DFT results

[HSE06 on r2SCAN geometries] amorphous In-Zn oxide (In:Zn = 1:5), Zn atom (neighbours O at 1.91, 1.93 and 1.98 Å; H at 1.80 Å; nearest metal Zn at 2.75 Å; 1.8 Å from the defect) at an O vacancy holding two H (charge +2; as one H on metal and a hydroxyl; the missing O was bonded to 4 Zn; nearest metals Zn at 1.7 Å, Zn at 2.0 Å, Zn at 2.2 Å, Zn at 2.6 Å and In at 3.1 Å) (remark: such values missed their lab check; a learned potential made the glass; includes a lasting rearrangement of the glass): quadrupole coupling C_Q of ⁶⁷Zn = 22.9 MHz, field-gradient asymmetry η = 0.19
[DFT-r2SCAN] In-Ga-Zn oxide (amorphous, 2:1:3 metal atomic ratio), Zn atom (bonded to 4 O; 2.49 Å from the defect) at interstitial H (charge -1; as a hydroxyl; nearest metals Zn at 2.5 Å, Zn at 2.6 Å, Zn at 2.6 Å, Ga at 2.7 Å and In at 2.7 Å) (remark: such values missed their lab check; a learned potential made the glass; it may ionize in a larger cell; metals trap two of the electrons, and in HSE06 such forms are almost never as stable as charge +1; the sign means little, as η is near 1): quadrupole coupling C_Q of ⁶⁷Zn = 15.7 MHz, field-gradient asymmetry η = 0.99
[LAK on r2SCAN geometries] amorphous oxide of Ga and Zn in the atomic ratio 1:5, Zn atom (bonded to 4 O; 3.96 Å from the defect) at an O vacancy holding one H (charge +1; as H on metal; the missing O was bonded to 1 Ga and 2 Zn; nearest metals Zn at 1.7 Å, Zn at 1.9 Å, Ga at 2.4 Å, Zn at 2.8 Å and Zn at 2.8 Å) (remark: such values missed their lab check; a learned potential made the glass): quadrupole coupling C_Q of ⁶⁷Zn = 24.5 MHz
[DFT-r2SCAN] amorphous oxide of Ga and Zn in the atomic ratio 1:2, Zn atom (bonded to 4 O; 3.02 Å from the defect) at interstitial H (charge -1; as H on metal; nearest metals Ga at 1.5 Å, Ga at 2.6 Å, Zn at 2.9 Å, Zn at 3.0 Å and Ga at 3.1 Å) (remark: such values missed their lab check; a learned potential made the glass; usually not the lowest form at this charge; includes a lasting rearrangement of the glass): quadrupole coupling C_Q of ⁶⁷Zn = 14.7 MHz, field-gradient asymmetry η = 0.80
[LAK on r2SCAN geometries] In-Ga-Zn oxide (amorphous, 1:3:6 metal atomic ratio), Zn atom (bonded to 4 O; 3.82 Å from the defect) at interstitial H (charge -1; as a hydroxyl; nearest metals Ga at 2.3 Å, Zn at 2.3 Å, Zn at 2.6 Å, Zn at 2.7 Å and Zn at 2.8 Å) (remark: such values missed their lab check; a learned potential made the glass; metals trap two of the electrons, and in HSE06 such forms are almost never as stable as charge +1): quadrupole coupling C_Q of ⁶⁷Zn = -19.2 MHz
[DFT-r2SCAN] amorphous oxide of In and Zn in the atomic ratio 1:2, Zn atom (bonded to 4 O; 3.98 Å from the defect) at an O vacancy holding one H (charge -1; as H on metal; the missing O was bonded to 3 Zn; nearest metals Zn at 1.7 Å, Zn at 1.7 Å, Zn at 2.8 Å, Zn at 3.1 Å and In at 3.1 Å) (remark: such values missed their lab check; a learned potential made the glass; it may ionize in a larger cell; metals trap two of the electrons, and in HSE06 such forms are almost never as stable as charge +1; includes a lasting rearrangement of the glass): quadrupole coupling C_Q of ⁶⁷Zn = 17.0 MHz, field-gradient asymmetry η = 0.57
[HSE06 on r2SCAN geometries] amorphous In-Zn oxide (In:Zn = 1:3), Zn atom (bonded to 4 O; 2.94 Å from the defect) at interstitial H (charge -1; as a hydroxyl; nearest metals In at 2.6 Å, Zn at 2.7 Å, In at 2.7 Å, Zn at 2.9 Å and Zn at 2.9 Å) (remark: such values missed their lab check; a learned potential made the glass; it may ionize in a larger cell; metals trap two of the electrons, and in HSE06 such forms are almost never as stable as charge +1; includes a lasting rearrangement of the glass): quadrupole coupling C_Q of ⁶⁷Zn = -21.3 MHz
[HSE06 on r2SCAN geometries] amorphous oxide of In and Zn in the atomic ratio 2:1, Zn atom (bonded to 4 O; to 5 O without the defect; 2.46 Å from the defect) at an O vacancy holding two H (charge 0; as two H on metals; the missing O was bonded to 3 In and 1 Zn; nearest metals In at 2.0 Å, In at 2.1 Å, In at 2.4 Å, Zn at 2.7 Å and In at 3.3 Å) (remark: such values missed their lab check; a learned potential made the glass): quadrupole coupling C_Q of ⁶⁷Zn = 30.7 MHz
[DFT-r2SCAN] amorphous oxide of Ga and Zn in the atomic ratio 1:1, Zn atom (neighbours O at 1.93, 1.97, 2.23 and 2.35 Å; H at 1.66 Å; nearest metal Ga at 2.76 Å; 1.66 Å from the defect) at interstitial H (charge -1; as H on metal; nearest metals Zn at 1.7 Å, Ga at 1.8 Å, Zn at 2.6 Å, Ga at 2.7 Å and Zn at 2.7 Å) (remark: such values missed their lab check; a learned potential made the glass; usually not the lowest form at this charge): quadrupole coupling C_Q of ⁶⁷Zn = -22.7 MHz, field-gradient asymmetry η = 0.86
[HSE06 on r2SCAN geometries] amorphous Ga-Zn oxide (Ga:Zn = 2:1), Zn atom (bonded to 4 O; 3.29 Å from the defect) at interstitial H (charge -1; as H on metal; nearest metals Ga at 1.5 Å, Ga at 3.3 Å, Zn at 3.3 Å, Ga at 3.3 Å and Ga at 3.4 Å) (remark: such values missed their lab check; a learned potential made the glass; usually not the lowest form at this charge; includes a lasting rearrangement of the glass): quadrupole coupling C_Q of ⁶⁷Zn = 28.8 MHz